Task: estimate the r²SCAN result for Ti2NiPtAl10 (I4/mmm).
Answer: volume per atom 15.8 Å³ per atom

Q: What does PBEsol give for CsRbPb2Bi2 (Imm2)?
A: The volume per atom is 38.5 Å³ per atom.

Task: estimate the r²SCAN+D3(BJ) result for MoSSe (Pnnm).
Answer: volume per atom 19.2 Å³ per atom

Task: estimate the SevenNet-0 (machine-learned potential) result for MgZr2Au3 (P4/mmm).
Answer: volume per atom 19.2 Å³ per atom